First-principles data

silicon (100) surface, 2×1 dimer reconstruction, with one hydrogen atom on each dimer atom, reaction RuO4 → RuO3* + O* (with further changes of bonds, opening one of the surface's Si-Si bonds, with one of its O inserted into a bond of the surface), 1.18 nm² cell
functional: HSE06-D3(BJ)//r2SCAN+rVV10
remark: r2SCAN+rVV10 missed its lab check on barriers; a higher saddle may lie on the way; a spin crossing wasn't calculated; a structure isn't fully relaxed; an unconfirmed saddle; other bonds change too; the path was followed in a higher electronic state
ETS relative to the separated reactants: -5.49 eV
largest on-path barrier, referenced to a local minimum along the path: 0.19 eV

cluster of 4 Rh atoms on Ti(0001), lowest form found, unreacted with the surface
functional: PBEsol
remark: the same calculation in r2SCAN+rVV10 missed its lab check; includes a change of the slab's own moment; the program warned about an electronic state; the slab's magnetism may be an artefact
Eb/n relative to isolated adatoms (positive = attractive): -0.04 eV
reaction energy for cluster(N) → cluster(N−1) + isolated adatom, all adsorbed: -0.03 eV
ΔE per atom relative to bulk metal: -0.94 eV
cluster binding energy per atom with respect to atoms in vacuum (> 0 if bound): 7.62 eV
reaction energy for dissociation into adsorbed fragments of 2 and 2 atoms: 0.06 eV

gas-phase reaction Co(C2H4)(CO)2(NO) → Co(CO)2(NO) + C2H4
functional: a collision-limit estimate on PBE0-D3(BJ)
remark: not checked against measurements; the functionals disagree widely
log10 of an upper bound on the high-pressure rate constant in s⁻¹ at 200 °C: 7.5
log10 of an upper bound on the high-pressure rate constant in s⁻¹ at 300 °C: 9.4
log10 of an upper bound on the high-pressure rate constant in s⁻¹ at 400 °C: 10.7

SiO2(101) (α-cristobalite, single SiOH: 4.9 nm⁻²), Cl atom (in Cl3H3MoN2; bonded to Mo; accepting 2 H bonds from O) of the adsorbed product of the step O-MoCl4* + N2H4 → O-MoCl3(NHNH2)* + HCl (earlier: MoCl5 binds at O-H and loses Cl as HCl), coverage 0.61 per nm²
functional: r2SCAN on r2SCAN+rVV10 geometries
remark: the product may have lower forms
Bader atomic charge q(Cl) in the electronic ground state: -0.63 e
net Bader charge of the core-ionized chlorine atom, core-hole charge included: 0.05 e
ΔN_Bader of the adsorbate (core-hole state minus ground state, overestimates charge transfer): 0.13

H_i near the a-Al2O3/a-InGa3Zn2O8 interface, 0.6 Å into the amorphous InGa3Zn2O8 from interface 1, bonded to 1 O at charge +1, bonded to 1 Ga + 1 Zn at charge -1
functional: HSE06
remark: one site in one model; a metastable level; the glass itself may hold the carrier; the H stays a proton, with its electrons on the stack's own atoms; not converged with the cell's size; its depth differs with its charge; this method missed its lab check; includes rebonding
ΔQ (0/-1): 23.7 amu^½ Å

SiO2 on (001)-oriented Si with 1.5% compressive biaxial strain applied, Si atom (bonded to 1 O at 1.65 Å and 3 Si at 2.35 to 2.54 Å; 1.4 Å from the defect's centre; 0.9 Å into the Si from the interface) at an O vacancy (charge 0; 0.4 Å into the Si from the interface) in a stack
functional: r2SCAN ΔSCF on HSE06 geometries
remark: atoms' shifts narrowly missed their lab check; one small model of the interface; the frozen core made Si's shifts 12% too large in test molecules
silicon 2p core-electron binding energy relative to its average inside the Si with the defect absent: 1.16 eV

reaction Ir(MeCp)* + O* → Ir(cyclo[C(CH2)CHCHCHCH])* + OH* on Ir(211)
functional: rev-vdW-DF2
d(C–H) at the transition state for the bond being cleaved: 1.42 Å
forming H-O bond distance at the TS: 1.17 Å
abs(ν_imag) at the TS, rigid slab: 1170 cm^-1
net charge on the adsorbate at the saddle point (Bader partitioning): -0.33 e
zero-point energy correction to the forward activation energy: -0.14 eV

Cu in place of one Si atom 2.7 Å below the Si-terminated IrSi(011) surface, axes b < a < c
functional: BEEF-vdW on rescaled rev-vdW-DF2 geometries
remark: the same calculation in rev-vdW-DF2 missed its lab check on pure metals
substitutional formation energy E_form (Cu supplied by solid copper, Si removed to solid silicon): 2.63 eV
segregation energy relative to the equivalent site 4.5 Å below the surface (negative if this site is favored): 0.12 eV